DFT results

Compound	Symmetry	Theory	Result
CrNiP	#189	r2SCAN + spin-orbit coupling	chromium orbital moment m_orb for S ∥ c -0.004 μ_B; nickel orbital moment m_orb for S ∥ c 0.003 μ_B; local orbital moment on Cr for spin quantisation along the a axis -0.010 μ_B; local orbital moment on Ni for spin quantisation along the a axis 0.001 μ_B
Ni6PdPt2	P42/mnm	r2SCAN + spin-orbit coupling	palladium orbital moment m_orb for S ∥ c 0.015 μ_B; local orbital moment on Pd for spin quantisation along the a axis 0.010 μ_B
FeIrSe4	#14	r2SCAN + spin-orbit coupling	orbital magnetic moment of iron with spins along [−0.29 0 1] 0.082 μ_B; Fe orbital moment for magnetization along the b axis 0.067 μ_B
O3-type NaCrS2	#166	r2SCAN + spin-orbit coupling	chromium orbital moment m_orb for S ∥ c -0.016 μ_B; local orbital moment on Cr for spin quantisation along the a axis -0.017 μ_B
Ni2CoSi	#11	r2SCAN + spin-orbit coupling	orbital magnetic moment of cobalt with spins along [−0.61 0 1] 0.040 μ_B
FeCo2	#12	r2SCAN + spin-orbit coupling	orbital magnetic moment of iron with spins along [−0.32 0 1] 0.052 μ_B; Fe orbital moment for magnetization along the b axis 0.052 μ_B
Li3Cr3TiO8	#166	r2SCAN + spin-orbit coupling	orbital magnetic moment of chromium with spins along [−0.07 −0.15 1] -0.024 μ_B
Fe5Cu	Cmmm	r2SCAN + spin-orbit coupling	Cu orbital moment for magnetization along the b axis 0.014 μ_B
VFeAl	#107	r2SCAN + spin-orbit coupling	iron orbital moment m_orb for S ∥ c 0.033 μ_B; local orbital moment on Fe for spin quantisation along the a axis 0.033 μ_B
FeNi6Zn2	#189	r2SCAN + spin-orbit coupling	iron orbital moment m_orb for S ∥ c 0.049 μ_B; local orbital moment on Fe for spin quantisation along the a axis 0.054 μ_B
TiCrAs2	P-3m1	r2SCAN + spin-orbit coupling	local orbital moment on Cr for spin quantisation along the a axis -0.007 μ_B; orbital magnetic moment of chromium with spins along [−0.14 −0.27 1] -0.009 μ_B
Tl2TcBr2Cl4	#139	r2SCAN + spin-orbit coupling	technetium orbital moment m_orb for S ∥ c -0.026 μ_B; local orbital moment on Tc for spin quantisation along the a axis 0.008 μ_B